{"compound": "O vacancy with added H near the amorphous SiO2/amorphous InGaZnO4 interface", "system": "6.3 angstroms inside the InGaZnO4 (amorphous) from interface 2", "method": "HISS", "remark": "one site in one model; shallow levels aren't counted; the passivant doesn't stay bonded at the defect", "thermodynamically stable charge state with E_F at the valence band maximum of amorphous InGaZnO4 [e]": 3, "thermodynamically stable charge state for E_F at the a-InGaZnO4 CBM [e]": 1}
{"compound": "near-interface O vacancy with 2 N substituted for 2 O beside it, for amorphous Al2O3 on amorphous InGaZnO4", "system": "2.0 angstroms inside the Al2O3 (amorphous) from interface 1", "method": "HISS", "remark": "one site in one model; shallow levels aren't counted; includes a wider rearrangement of the stack", "thermodynamically stable charge state with E_F at the valence band maximum of amorphous InGaZnO4 [e]": 4, "thermodynamically stable charge state for E_F at the a-InGaZnO4 CBM [e]": 1}